We ran GGA-PBEsol on tetragonal Cs2KRbSe2 (P-4m2, no. 115) and found that its hole mass (harmonic mean over directions) is 2.001 m_e, its shear modulus (Hill average) is 5.44 GPa, its Young's modulus (Hill average) is 14.54 GPa, its elastic constant C11 is 21.74 GPa and its elastic constant C12 is 13.05 GPa. We ran r²SCAN on tetragonal Sc2GaAlN4 (P4/mmm, no. 123) and found that its hole mass (harmonic mean over directions) is 0.306 m_e. When orthorhombic CsCuSe (Cmcm, no. 63) is calculated with optPBE-vdW, the hole mass (harmonic mean over directions) is 0.641 m_e, the shear modulus (Hill average) is 5.65 GPa, the Young's modulus (Hill average) is 15.11 GPa, the Poisson's ratio (Hill average) is 0.336 and the longitudinal speed of sound in a polycrystal is 2.372 km/s. We ran GGA-PBEsol on rhombohedral CdBe2Zn2Se5 (R3m, no. 160) and found that its hole mass (harmonic mean over directions) is 0.422 m_e. We ran HISS on tetragonal LuSbO4 (I4_1/a, no. 88) (remark: doubtful) and found that its hole mass (harmonic mean over directions) is 1.308 m_e. We ran r2SCAN+SOC on tetragonal Na2HfBrI5 (I4mm, no. 107) and found that its hole mass (harmonic mean over directions) is 0.980 m_e. We ran TASK on orthorhombic In4GaP4Sb (Imm2, no. 44) (remark: doubtful) and found that its hole mass (harmonic mean over directions) is 0.205 m_e. When Na2AgNbO4 (I-42m) is calculated with GAM, the hole mass (harmonic mean over directions) is 2.321 m_e, the shear modulus (Hill average) is 18.09 GPa, the Young's modulus (Hill average) is 48.18 GPa, the elastic constant C11 is 66.29 GPa and the elastic constant C12 is 43.45 GPa. When tetragonal LiZnNO4 (I-4, no. 82) is calculated with MS-PBEl (remark: doubtful), the hole mass (harmonic mean over directions) is 3.597 m_e. When rhombohedral KSnP (R3m, no. 160) is calculated with r²SCAN, the hole mass (harmonic mean over directions) is 0.460 m_e. We ran r²SCAN on monoclinic K2ThSnSe3S (Pm, no. 6) and found that its hole mass (harmonic mean over directions) is 0.592 m_e, its highest zone-centre vibration of the computed cell is 232.6 cm⁻¹ and its energy of mixing from K2ThSnSe4 and K2ThSnS4 in the P2/m structure is -3.633 meV/atom. We ran EV93 on monoclinic NaHTe (C2, no. 5) (remark: doubtful) and found that its hole mass (harmonic mean over directions) is 1.218 m_e. When tetragonal Mg4Zn2GeO8 (I4/mmm, no. 139) is calculated with r²SCAN (remark: doubtful), the hole mass (harmonic mean over directions) is 0.971 m_e. When tetragonal Mg2PbSiAs4 (I-4, no. 82) is calculated with BEEF-vdW, the hole mass (harmonic mean over directions) is 0.136 m_e, the shear modulus (Hill average) is 22.54 GPa, the Young's modulus (Hill average) is 58.28 GPa, the elastic constant C11 is 68.38 GPa and the elastic constant C12 is 36.43 GPa. When orthorhombic Li2GeS3 (Imm2, no. 44) is calculated with mBJ, the hole mass (harmonic mean over directions) is 1.287 m_e. We ran r²SCAN on KNaSe (P4/nmm) (remark: doubtful) and found that its hole mass (harmonic mean over directions) is 1.422 m_e. When rhombohedral NaBiTe2 (R3m, no. 160) is calculated with r²SCAN, the hole mass (harmonic mean over directions) is 0.630 m_e. We ran MS1 on cubic NaAu3TiTe4 (P-43m, no. 215) and found that its hole mass (harmonic mean over directions) is 0.272 m_e. We ran HISS+SOC on monoclinic Rb2ThSnS4 (P2/m, no. 10) (remark: doubtful) and found that its hole mass (harmonic mean over directions) is 0.510 m_e. We ran GGA-PBEsol on Cd4HgS4Te (I-4m2) (remark: doubtful: the gap is so narrow that the bands may be inverted) and found that its hole mass (harmonic mean over directions) is 0.127 m_e. When rhombohedral NaLiSe (R-3m, no. 166) is calculated with DFT-LDA, the hole mass (harmonic mean over directions) is 0.607 m_e. When orthorhombic Pb3SrO4 (Cmmm, no. 65) is calculated with optB88-vdW (remark: doubtful: the gap is so narrow that the bands may be inverted), the hole mass (harmonic mean over directions) is 0.107 m_e. We ran SCAN on tetragonal In2AlP2As (I-4m2, no. 119) and found that its hole mass (harmonic mean over directions) is 0.195 m_e. When tetragonal LiTl4F5 (I4/m, no. 87) is calculated with GGA-PBEsol, the hole mass (harmonic mean over directions) is 1.326 m_e, the shear modulus (Hill average) is 12.08 GPa, the Young's modulus (Hill average) is 30.99 GPa, the elastic constant C11 is 31.28 GPa and the elastic constant C12 is 13.81 GPa. When monoclinic TlLiZn3O4 (Cm, no. 8) is calculated with r²SCAN, the hole mass (harmonic mean over directions) is 0.875 m_e. When monoclinic Cd3Hg3Se2S4 (Cm, no. 8) is calculated with r²SCAN, the hole mass (harmonic mean over directions) is 0.171 m_e and the highest zone-centre vibration of the computed cell is 280.2 cm⁻¹. We ran GGA-PBEsol on cubic Ba2ZrPdO6 (Fm-3m, no. 225) (remark: doubtful) and found that its hole mass (harmonic mean over directions) is 2.406 m_e. We ran MGGAC on tetragonal NaAgC2 (P4/mmm, no. 123) and found that its hole mass (harmonic mean over directions) is 0.923 m_e. When Ga5P3Se3 (Pmm2) is calculated with optB88-vdW, the hole mass (harmonic mean over directions) is 0.500 m_e. When monoclinic LaHS2 (P2_1/m, no. 11) is calculated with DFT-LDA (remark: doubtful), the hole mass (harmonic mean over directions) is 0.746 m_e. When monoclinic Cs2RbTlF4 (P2/m, no. 10) is calculated with HSE12s (remark: doubtful), the hole mass (harmonic mean over directions) is 1.771 m_e. When SrIrO6I (P312) is calculated with r2SCAN+rVV10, the hole mass (harmonic mean over directions) is 2.592 m_e.